Computed values

According to rev-vdW-DF2, the band of the Si-O stretch of O bonded to Hf and Si (mixed with the Hf-O stretch of O bonded to Hf and Si; one mode per cell) at the reacting site before the step O-HfBr3* + H2O → O-HfBr2(OH)* + HBr (earlier: HfBr4 binds at O-H and loses Br as HBr) on α-cristobalite SiO2(101) with a single-silanol density of 4.9 nm⁻² (cell area 1.6 nm²) (remark: such values missed their lab check in r2SCAN+rVV10) has a harmonic wavenumber of 993 cm-1.

At the GGA-PBEsol level, the band of the symmetric C-H stretch of CH2 bonded to C and three Ru (one mode per cell) at the reacting site after the step ZnEt2 → ZnEt* + Et* on clean (0001) surface of ruthenium (cell area 1.0 nm²) (remark: such values missed their lab check in r2SCAN+rVV10; the product may have lower forms) shows a harmonic wavenumber of 2149 cm-1.